Simulation summary

Crystal & Symmetry & Case & Method & Remark & Result \\
\hline
corundum (Al2O3) & - & point defect Au(Al), off-centre Au configuration, q = -2, n_def = 1 × 10^20 cm^-3, phonon–electron scattering omitted & HSE06 (partly with r²SCAN force constants) + T-matrix and Boltzmann transport & the same calculation in r2SCAN missed its lab check on dopants that give free carriers; the defect's scattering is probably a little low & mean defect-induced phonon scattering rate at 2 THz 52 ns⁻¹; mean defect-induced phonon scattering rate at 3 THz 160 ns⁻¹; mean defect-induced phonon scattering rate at 4 THz 53 ns⁻¹; mean defect-induced phonon scattering rate at 6 THz 140 ns⁻¹; mean defect-induced phonon scattering rate at 8 THz 190 ns⁻¹; mean defect-induced phonon scattering rate at 12 THz 230 ns⁻¹ \\
Si-terminated NbSi2(10-12) surface with one Si atom at 1.9 Å depth replaced by C & - & C displaced from the lattice site after relaxation & BEEF-vdW on rescaled rev-vdW-DF2 geometries & the same calculation in rev-vdW-DF2 missed its lab check on pure metals & E_sub (C from CH4(g) − 2 H2(g), Si to Si(s)) 3.30 eV; energy of segregation from the corresponding site 4.1 Å deep to this site (negative if favorable) -1.07 eV \\
In atom dissolved interstitially in amorphous Ta50Si20N30 & - & starting positions at the largest voids, after relaxation, mean over sites & RPBE on r²SCAN geometries & not checked against measurements; a learned potential made the glass; the glass settled further at some sites & E_sol (ref. bulk In) 1.79 eV \\
Li3Al2 & R-3m & r2SCAN structure & LAK + Boltzmann transport with a constant mean free path & not checked against measurements & Δρ⊥/ρ0 (orbital, averaged over three axes, Bλ = 100 T·nm) 0.91 %; Δρ⊥/ρ0 (orbital, averaged over three axes, Bλ = 1000 T·nm) 18 %; orbital magnetoresistance with field parallel to current (average of three axes, B times mean free path = 100 T nm) 0.37 %; orbital magnetoresistance with field parallel to current (average of three axes, B times mean free path = 1000 T nm) 13 % \\